1. t-ZrO2 (110) slab in vacuum (P42/nmc, 6 cation layers), indexed on a 3.6 × 3.6 × 5.2 Å cell, with 2 × (O replaced by NH) on each face per 26 Å² cell: r2SCAN+rVV10 (remark: not checked against measurements; it may have no barrier to the lower form; sensitive to the arrangement of H; only metastable; the k-mesh can miss a band edge) ionisation energy (mean of both faces) 5.67 eV, electron affinity (mean of both faces) 2.42 eV, computed band gap (counting any surface states) 3.25 eV
2. a free-standing (110) film of 2 cation layers cut from tetragonal (P42/nmc) HfO2, indexed on a 3.6 × 3.6 × 5.2 Å cell, with 2 H2O taken up on each face per 26 Å² cell: HSE06 on r2SCAN+rVV10 geometries (remark: not checked against measurements; sensitive to the arrangement of H; the k-mesh can miss a band edge) ionisation energy (mean of both faces) 6.28 eV, electron affinity (mean of both faces) 0.74 eV, computed band gap (counting any surface states) 5.53 eV
3. 4-cation-layer brookite TiO2(010) slab in vacuum, indexed on a 9.2 × 5.4 × 5.1 Å cell, bare: HSE06 on r2SCAN+rVV10 geometries (remark: not checked against measurements; the k-mesh can miss a band edge) ionisation energy (mean of both faces) 8.44 eV, electron affinity (mean of both faces) 3.91 eV, computed band gap (counting any surface states) 4.53 eV
4. isolated slab with 6 metal-atom layers built from bulk antipolar Pbca Hf0.5Zr0.5O2 in the (001) orientation, indexed on a 10.0 × 5.2 × 5.1 Å cell, Hf and Zr in alternate planes, in-plane lattice relaxed, with areas as cut, bare: r2SCAN+rVV10 (remark: the same calculation in HSE06 missed its lab check; the k-mesh can miss a band edge) ionisation energy (from the bulk band edge, mean of both faces) 7.30 eV
5. a free-standing (001) film of 6 cation layers cut from β (C2/m) Ga2O3, indexed on a 12.2 × 3.0 × 5.8 Å cell, 2×1 cell, with 1 × (O added as a peroxide) on each face per 37 Å² cell: one-shot HSE06 on r2SCAN+rVV10 orbitals and geometries (remark: this method missed its lab check; the k-mesh can miss a band edge) ionisation energy (from the bulk band edge, mean of both faces) 8.75 eV
6. freestanding (100)-oriented film of rocksalt AlN (Fm-3m, 4 cation layers thick), bare: one-shot HSE06 on r2SCAN+rVV10 orbitals and geometries (remark: not checked against measurements; the k-mesh can miss a band edge) ionisation energy (mean of both faces) 5.57 eV, electron affinity (mean of both faces) 1.15 eV, computed band gap (counting any surface states) 4.42 eV